Q: What does r²SCAN+rVV10 give for TaTiFe in Imma, orthorhombic?
A: The average volume per atom is 15 Å3/atom.

Q: What does DFT (r2SCAN) give for neutral antisite Hg on the Ba sublattice in RbBaHgBi in F-43m, cubic (pure-element reservoirs, 32-atom supercell)?
A: The E<sub>form</sub> is 2.7 eV.

Task: estimate the hybrid DFT (HSE06) result for CoNi<sub>5</sub>Cu<sub>4</sub> in P4/mmm, tetragonal.
Answer: magnetization M 0.5 μB per atom

Task: estimate the hybrid DFT (HSE06) result for a two-dimensional structure of FeTa<sub>2</sub>S<sub>6</sub> in C2/m, monoclinic (1 monolayer).
Answer: largest on-site spin moment 2.526 Bohr magnetons